Simulation summary

When MoS8SnTi2 (P3m1) is calculated with r2SCAN+rVV10, the electronic density of states near the Fermi level (within about 0.4 eV) is 0.264 states/eV per atom.
When MnPt9Y2 (I4/mmm) is calculated with DFT (PBEsol) (remark: not the ground state), the average volume per atom is 16.1 Å3/atom.
We ran MS1 on InGa2BSb4 (R3m) and found that its formation energy is 0.15 eV per atom.
We ran DFT (r2SCAN) on As2Bi2Hf3Ta (P3m1) and found that its electronic density of states near the Fermi level (within about 0.2 eV) is 0.347 states/eV per atom, its Voigt–Reuss–Hill shear modulus is 57.63 GPa, its Young's modulus (Voigt–Reuss–Hill average) is 148.7 GPa, its elastic stiffness coefficient c11 is 163.8 GPa, its elastic stiffness coefficient c12 is 87.21 GPa and its elastic stiffness coefficient c13 is 94.20 GPa.
We ran MS0 on CGeSi6 (Amm2) and found that its computed band gap E_g is 0.00 eV.
We ran r2SCANh on Al2MgO6Sn (P-3m1) (pressure: 3 GPa) and found that its computed band gap E_g is 1.57 eV.
When Co3Cr2 (I4/mmm) is calculated with PET-OMat-S (machine-learned potential), the average volume per atom is 10.8 Å3/atom.
When cesium sodium scandium chloride (P4/mmm) (P4/mmm ordering, 33% unlike pairs) is calculated with TPSS (remark: doubtful: it includes the strain energy of another functional's geometry), the total energy with respect to the Fm-3m-ordered phase is 90.05 meV/atom.
We ran HSE06+BSE on C6H8N10O10 (P-1) (at 1.5 GPa) and found that its binding energy of the lowest zero-momentum exciton is 2.442 eV and its energy of the lowest optically active exciton is 2.542 eV.
When C8H6I4 (P-1) (pressure: 4.5 GPa) is calculated with r2SCAN+D3(BJ), the conduction-band effective mass is 1.85 m₀.
We ran MS2 on copper cobalt tin sulphide (Fmm2) and found that its net magnetic moment μ is 0.00 μB/atom.
We ran DFT (r2SCAN) on Ca2O8SnTi2 (C2/m) (+1.5% uniaxial deformation along [001]) and found that its average volume per atom is 13.0 Å3/atom.